DFT results

Q: What does r2SCAN with spin–orbit coupling give for LiAlP2Se6 (C2)?
A: The energy separation of the spin-split valence bands is 75 meV, the linear spin-splitting coefficient for holes is 0.43 eV Å and the spin splitting of the conduction band is 77 meV.

Task: estimate the r2SCAN with spin–orbit coupling result for monoclinic C<sub>6</sub>H<sub>4</sub>CdN<sub>4</sub>S<sub>2</sub> (P2<sub>1</sub>/m, No. 11).
Answer: energy separation of the spin-split valence bands 0.00 meV, linear spin-splitting coefficient for holes 0.00 eV Å, spin splitting of the conduction band 0.00 meV and conduction band spin splitting parameter α<sub>c</sub> 0.00 eV Å

Task: estimate the r2SCAN with spin–orbit coupling result for triclinic Ca<sub>4</sub>AlTi<sub>3</sub>Si<sub>4</sub>O<sub>19</sub>F (P-1, No. 2).
Answer: energy separation of the spin-split valence bands 0.00 meV, linear spin-splitting coefficient for holes 0.00 eV Å, spin splitting of the conduction band 0.00 meV and conduction band spin splitting parameter α<sub>c</sub> 0.00 eV Å

Task: estimate the r2SCAN with spin–orbit coupling result for tetragonal FrBrCl (I4/mmm, No. 139).
Answer: energy separation of the spin-split valence bands 0.00 meV, linear spin-splitting coefficient for holes 0.00 eV Å, spin splitting of the conduction band 0.00 meV and conduction band spin splitting parameter α<sub>c</sub> 0.00 eV Å

Task: estimate the r2SCAN with spin–orbit coupling result for orthorhombic PbB<sub>5</sub>O<sub>7</sub>F<sub>3</sub> (Cmc2<sub>1</sub>, No. 36).
Answer: energy separation of the spin-split valence bands 0.00 meV, spin splitting of the conduction band 57 meV and conduction band spin splitting parameter α<sub>c</sub> 0.23 eV Å

Task: estimate the r2SCAN with spin–orbit coupling result for cubic NaBaBiHfO<sub>6</sub> (F-43m, No. 216).
Answer: energy separation of the spin-split valence bands 0.00 meV and spin splitting of the conduction band 0.00 meV

Q: What does r2SCAN with spin–orbit coupling give for SrP2S6 (C2/c)?
A: The energy separation of the spin-split valence bands is 0.00 meV, the linear spin-splitting coefficient for holes is 0.00 eV Å, the spin splitting of the conduction band is 0.00 meV and the conduction band spin splitting parameter α<sub>c</sub> is 0.00 eV Å.

Task: estimate the r2SCAN with spin–orbit coupling result for orthorhombic Al<sub>5</sub>As<sub>2</sub>PSe<sub>3</sub> (Pmm2, No. 25).
Answer: energy separation of the spin-split valence bands 0.00 meV and spin splitting of the conduction band 0.00 meV

Task: estimate the r2SCAN with spin–orbit coupling result for CsAs2Se4 (P-1).
Answer: energy separation of the spin-split valence bands 0.00 meV, linear spin-splitting coefficient for holes 0.00 eV Å, spin splitting of the conduction band 0.00 meV and conduction band spin splitting parameter α<sub>c</sub> 0.00 eV Å

Q: What does r2SCAN with spin–orbit coupling give for rhombohedral Cs<sub>2</sub>(AsF<sub>6</sub>)Cl (R-3m, No. 166)?
A: The energy separation of the spin-split valence bands is 0.00 meV, the linear spin-splitting coefficient for holes is 0.00 eV Å, the spin splitting of the conduction band is 0.00 meV and the conduction band spin splitting parameter α<sub>c</sub> is 0.00 eV Å.

Q: What does r2SCAN with spin–orbit coupling give for orthorhombic PNF<sub>2</sub> (Cmc2<sub>1</sub>, No. 36)?
A: The energy separation of the spin-split valence bands is 0.00 meV and the spin splitting of the conduction band is 0.00 meV.

Task: estimate the r2SCAN with spin–orbit coupling result for hexagonal CsKAuH<sub>3</sub> (P6<sub>3</sub>/mmc, No. 194).
Answer: energy separation of the spin-split valence bands 0.00 meV, linear spin-splitting coefficient for holes 0.00 eV Å, spin splitting of the conduction band 0.00 meV and conduction band spin splitting parameter α<sub>c</sub> 0.00 eV Å

Task: estimate the r2SCAN with spin–orbit coupling result for monoclinic SrYBS<sub>4</sub> (P2<sub>1</sub>/m, No. 11).
Answer: energy separation of the spin-split valence bands 0.00 meV, linear spin-splitting coefficient for holes 0.00 eV Å, spin splitting of the conduction band 0.00 meV and conduction band spin splitting parameter α<sub>c</sub> 0.00 eV Å

Q: What does r2SCAN with spin–orbit coupling give for NaCdVO4 (Cmcm)?
A: The energy separation of the spin-split valence bands is 0.00 meV, the linear spin-splitting coefficient for holes is 0.00 eV Å, the spin splitting of the conduction band is 0.00 meV and the conduction band spin splitting parameter α<sub>c</sub> is 0.00 eV Å.

Q: What does r2SCAN with spin–orbit coupling give for triclinic C<sub>36</sub>H<sub>36</sub>Fe<sub>2</sub>O<sub>2</sub>S<sub>2</sub>Sn (P1, No. 1)?
A: The energy separation of the spin-split valence bands is 1 meV and the spin splitting of the conduction band is 6 meV.

Q: What does r2SCAN with spin–orbit coupling give for KB3H8 (Cmcm)?
A: The energy separation of the spin-split valence bands is 0.00 meV, the linear spin-splitting coefficient for holes is 0.00 eV Å, the spin splitting of the conduction band is 0.00 meV and the conduction band spin splitting parameter α<sub>c</sub> is 0.00 eV Å.

Q: What does r2SCAN with spin–orbit coupling give for tetragonal Cs<sub>2</sub>CuBr<sub>7</sub> (I4/mmm, No. 139)?
A: The energy separation of the spin-split valence bands is 0.00 meV, the linear spin-splitting coefficient for holes is 0.00 eV Å, the spin splitting of the conduction band is 0.00 meV and the conduction band spin splitting parameter α<sub>c</sub> is 0.00 eV Å.

Q: What does r2SCAN with spin–orbit coupling give for SrB2H6 (R3m)?
A: The energy separation of the spin-split valence bands is 0.00 meV and the spin splitting of the conduction band is 25 meV.

Task: estimate the r2SCAN with spin–orbit coupling result for orthorhombic Ag<sub>2</sub>CuTaS<sub>4</sub> (Pmn2<sub>1</sub>, No. 31).
Answer: energy separation of the spin-split valence bands 14 meV, linear spin-splitting coefficient for holes 0.21 eV Å and spin splitting of the conduction band 0.00 meV

Task: estimate the r2SCAN with spin–orbit coupling result for TlSrSeBr (R3m).
Answer: energy separation of the spin-split valence bands 27 meV, linear spin-splitting coefficient for holes 0.32 eV Å, spin splitting of the conduction band 0.00 meV and conduction band spin splitting parameter α<sub>c</sub> 0.17 eV Å

Q: What does r2SCAN with spin–orbit coupling give for monoclinic thallium dihydrogen phosphate (P2<sub>1</sub>/c, No. 14)?
A: The energy separation of the spin-split valence bands is 0.00 meV, the linear spin-splitting coefficient for holes is 0.00 eV Å, the spin splitting of the conduction band is 0.00 meV and the conduction band spin splitting parameter α<sub>c</sub> is 0.00 eV Å.

Q: What does r2SCAN with spin–orbit coupling give for monoclinic PaIBr<sub>6</sub> (C2/m, No. 12)?
A: The energy separation of the spin-split valence bands is 0.00 meV, the linear spin-splitting coefficient for holes is 0.00 eV Å, the spin splitting of the conduction band is 0.00 meV and the conduction band spin splitting parameter α<sub>c</sub> is 0.00 eV Å.

Task: estimate the r2SCAN with spin–orbit coupling result for orthorhombic FrRb<sub>3</sub>I<sub>4</sub> (Cmmm, No. 65).
Answer: energy separation of the spin-split valence bands 0.00 meV, linear spin-splitting coefficient for holes 0.00 eV Å, spin splitting of the conduction band 0.00 meV and conduction band spin splitting parameter α<sub>c</sub> 0.00 eV Å

Q: What does r2SCAN with spin–orbit coupling give for cubic MgS<sub>2</sub> (Pa-3, No. 205)?
A: The energy separation of the spin-split valence bands is 0.00 meV, the linear spin-splitting coefficient for holes is 0.00 eV Å, the spin splitting of the conduction band is 0.00 meV and the conduction band spin splitting parameter α<sub>c</sub> is 0.00 eV Å.

Q: What does r2SCAN with spin–orbit coupling give for monoclinic La<sub>4</sub>PdO<sub>7</sub> (C2/m, No. 12)?
A: The energy separation of the spin-split valence bands is 0.00 meV, the linear spin-splitting coefficient for holes is 0.00 eV Å, the spin splitting of the conduction band is 0.00 meV and the conduction band spin splitting parameter α<sub>c</sub> is 0.00 eV Å.

Q: What does r2SCAN with spin–orbit coupling give for orthorhombic BaSrMgP<sub>2</sub> (Cmc2<sub>1</sub>, No. 36)?
A: The energy separation of the spin-split valence bands is 0.00 meV, the linear spin-splitting coefficient for holes is 0.13 eV Å and the spin splitting of the conduction band is 0.00 meV.

Task: estimate the r2SCAN with spin–orbit coupling result for RbGeSbTe3 (P21/m).
Answer: energy separation of the spin-split valence bands 0.00 meV, linear spin-splitting coefficient for holes 0.00 eV Å, spin splitting of the conduction band 0.00 meV and conduction band spin splitting parameter α<sub>c</sub> 0.00 eV Å

Task: estimate the r2SCAN with spin–orbit coupling result for triclinic K<sub>2</sub>ScP<sub>2</sub>S<sub>7</sub> (P-1, No. 2).
Answer: energy separation of the spin-split valence bands 0.00 meV, linear spin-splitting coefficient for holes 0.00 eV Å, spin splitting of the conduction band 0.00 meV and conduction band spin splitting parameter α<sub>c</sub> 0.00 eV Å

Task: estimate the r2SCAN with spin–orbit coupling result for trigonal ordered Rb<sub>1.5</sub>Na<sub>0.5</sub>CO<sub>3</sub> (P-3m1, No. 164).
Answer: energy separation of the spin-split valence bands 0.00 meV, linear spin-splitting coefficient for holes 0.00 eV Å, spin splitting of the conduction band 0.00 meV and conduction band spin splitting parameter α<sub>c</sub> 0.00 eV Å

Task: estimate the r2SCAN with spin–orbit coupling result for monoclinic CsAc(HF<sub>2</sub>)<sub>2</sub>F<sub>2</sub> (C2/c, No. 15).
Answer: energy separation of the spin-split valence bands 0.00 meV, linear spin-splitting coefficient for holes 0.00 eV Å, spin splitting of the conduction band 0.00 meV and conduction band spin splitting parameter α<sub>c</sub> 0.00 eV Å

Q: What does r2SCAN with spin–orbit coupling give for triclinic C<sub>11</sub>H<sub>12</sub>N<sub>2</sub>O<sub>4</sub>S (P-1, No. 2)?
A: The energy separation of the spin-split valence bands is 0.00 meV, the linear spin-splitting coefficient for holes is 0.00 eV Å, the spin splitting of the conduction band is 0.00 meV and the conduction band spin splitting parameter α<sub>c</sub> is 0.00 eV Å.

Task: estimate the r2SCAN with spin–orbit coupling result for monoclinic SrLaGaS4 (P21/m).
Answer: energy separation of the spin-split valence bands 0.00 meV, linear spin-splitting coefficient for holes 0.00 eV Å, spin splitting of the conduction band 0.00 meV and conduction band spin splitting parameter α<sub>c</sub> 0.00 eV Å